Crystal & System & Theory & Remark & Result \\
\hline
reaction Zn(C2H5)(acac)* → Zn(acac)* + C2H5* on Rh(111) & acac: acetylacetonate & harmonic transition-state theory on r2SCAN+rVV10//rev-vdW-DF2 & the same calculation in rev-vdW-DF2 missed its lab check on barriers; the slab's lower magnetic state isn't used & 200 °C forward rate constant, log10(k/s⁻¹) 12.4; 300 °C forward rate constant, log10(k/s⁻¹) 12.4; 400 °C forward rate constant, log10(k/s⁻¹) 12.5; log₁₀(k_−1/s⁻¹), reverse step, per site with θ = 1 for each reacting adsorbate, T = 300 °C 11.3; common logarithm of the reaction probability per molecule striking the surface from the gas at 300 °C 0.0 \\
cyclo[C(CH₂CH₃)CH(O)CHCHCHCH]* + O* → cyclo[C(CH₂CH₂)CH(O)CHCHCHCH]* + OH* on Ru(10-15) & - & harmonic transition-state theory on RPBE//rev-vdW-DF2 & - & lg(kf/s⁻¹) at 200 °C, site-normalised, unit coverages -5.7; lg(kf/s⁻¹) at 300 °C, site-normalised, unit coverages -2.6; lg(kf/s⁻¹) at 400 °C, site-normalised, unit coverages -0.3; log₁₀(k_−1/s⁻¹), reverse step, per site with θ = 1 for each reacting adsorbate, T = 300 °C -1.9 \\
cyclo[CH₂CH₂CH₂CH₂CH₂CH₂]_ads → cyclo[CH₂CH₂CH₂CH₂CH₂CH]_ads + H_ads at the molybdenum (321) surface & - & harmonic transition-state theory on rev-vdW-DF2 & this method missed its lab check on barriers & 200 °C forward rate constant, log10(k/s⁻¹) 8.2; 300 °C forward rate constant, log10(k/s⁻¹) 9.0; 400 °C forward rate constant, log10(k/s⁻¹) 9.6; log₁₀(k_−1/s⁻¹), reverse step, per site with θ = 1 for each reacting adsorbate, T = 300 °C 1.4; common logarithm of the reaction probability per molecule striking the surface from the gas at 300 °C -0.8 \\
reaction Ir(MeCp)(chd)* → Ir(cyclo[C(CH2)CHCHCHCH])(chd)* + H* on Ir(111) precovered with 1.2 (MeCp) per nm² & 1.61 nm² cell, chd: 1,3-cyclohexadiene & harmonic transition-state theory on r2SCAN+rVV10//rev-vdW-DF2 & the same calculation in rev-vdW-DF2 missed its lab check on clean surfaces' barriers; may be too fast, as any rise to the separated fragments isn't counted & 200 °C forward rate constant, log10(k/s⁻¹) 7.2; 300 °C forward rate constant, log10(k/s⁻¹) 8.1; 400 °C forward rate constant, log10(k/s⁻¹) 8.8 \\